Calculated properties

compound; space group; case; functional; remark; result; measured
Au1 Ba1 Sn1; Pnma; (211) slab; r2SCAN; perhaps lowered by a distortion; surface energy per unit area 0.41 J m⁻²; -
Ga3 Pt1; Cmcm; -; r2SCAN; -; net magnetization 0.00 μ_B/atom; -
B2 ZrRu; Pm3̄m; (100) slab; r2SCAN+rVV10; -; surface energy per unit area 2.75 J m⁻²; -
cubic Hf3N4; I-43d; -; a learned potential, on slabs that it relaxed and DFT didn't; -; "⟨γ⟩_Wulff (MLIP-relaxed slabs, not DFT-relaxed) 2.60 J m⁻²; area fraction of the dominant facet family in the Wulff shape (MLIP-relaxed slabs, no DFT relaxation) 79 %; equilibrium crystal shape (ECS) flatness (slabs relaxed by ML potential, not DFT) 1; elongation of the Wulff construction from slabs optimized with a machine learning interatomic potential but not with DFT 1; sphericity Ψ of the Wulff construction from slabs optimized with a machine-learned interatomic potential and not with DFT 0.98"; -
Br2 N1 Ta1; Imm2; (010) slab; r2SCAN+rVV10; -; VBM depth below vacuum 5.13 eV; -
CrB-type ThRu; -; -; r2SCAN+rVV10; -; ΔE_f -0.52 eV per atom; formation enthalpy = -121.8 kJ/mol (orthorhombic, 298 K)
Ga1 Ni1 Y3; C2/m; -; r2SCAN; -; volume per atom 24.3 Å³ per atom; -
Ca1 I6 K4; R3̄c; -; r2SCAN+rVV10; -; volume per atom 41.5 Å³ per atom; -
half-Heusler MgPtSn; -; -; r2SCAN; -; calculated band gap E_g 0.00 eV; -
F3 Li1 Pb1; Amm2; (010) slab; r2SCAN; -; VBM depth below vacuum 7.74 eV; -
BaCa; Pm-3m; -; r2SCAN+rVV10; -; ΔE_f 0.05 eV per atom; -
NaHf4Ru3Au2; P4/mmm; -; r2SCAN; -; volume per atom 18.2 Å³ per atom; -
delafossite AuAlO₂; R3̄m; -; r2SCAN; -; volume per atom 11.1 Å³ per atom; -
F4 Sn1; Fdd2; -; r2SCAN+rVV10; -; net magnetization 0.00 μ_B/atom; -
Cu1 S1; P6₃mc; -; r2SCAN; -; ΔE_f -0.26 eV per atom; Cu1 S1 (P63/mmc): formation enthalpy = -53.1 kJ/mol (298 K)
Cr3Si-type Nb₃Os; -; interstitial O; r2SCAN; -; "binding energy E_b of one inserted O atom 1.60 eV; relaxation volume of one O interstitial 8.6 Å3; change in the cell's net magnetic moment due to a single oxygen interstitial 0.00 μ_B"; -
Al1 Li1 Pt1 Si1; F4̄3m; -; r2SCAN; -; net magnetization 0.00 μ_B/atom; -
Cl4 In1 Tl1; I4̄2m; -; HSE06; -; calculated direct gap E_g^dir 5.02 eV; -
Li2 Mo5 Ni12; Immm; -; r2SCAN; -; net magnetization 0.00 μ_B/atom; -
Be2 Mg1 N2; P3̄m1; -; r2SCAN+rVV10; -; "ρ_calc 3.10 g cm⁻³; energy relative to the most stable decomposition products -99 meV atom⁻¹; energy of cohesion 5.10 eV per atom"; -
Mg1 O6 Pb2 Te1; R3̄; -; G0W0 from r2SCAN; -; bandgap calculated with G0W0 4.66 eV; -
Hf2BCl2; R-3m; -; rev-vdW-DF2; -; ΔE_f -1.48 eV per atom; -
B5 Be1 Ta3; Amm2; -; r2SCAN; -; ΔE_f -0.72 eV per atom; -
N3 W1 Y1; Ima2; -; HSE06; -; calculated band gap E_g 1.91 eV; -